Calculated properties

amorphous-phase InGaZnO4, H atom (of a hydroxyl; nearest O at 0.973 and 2.30 Å; its O has Ga at 1.88 Å (which has 4 O), Zn at 2.10 Å (5 O), Zn at 2.23 Å (5 O)) at interstitial H (charge +1; as a hydroxyl; nearest metals Ga at 2.4 Å, Zn at 2.5 Å, Zn at 2.7 Å, Zn at 2.8 Å and Ga at 2.9 Å) by HSE06 on r2SCAN geometries (remark: such values missed their lab check, which had only other elements; a learned potential made the glass; includes a lasting rearrangement of the glass) => quadrupole coupling C_Q of ²H 0.275 MHz, field-gradient asymmetry η 0.05